First-principles data

Task: estimate the GFN1-xTB (tight binding) result for CSi3 [P3m1] (remark: without LO-TO splitting).
Answer: highest optical phonon frequency at Γ 667 cm^-1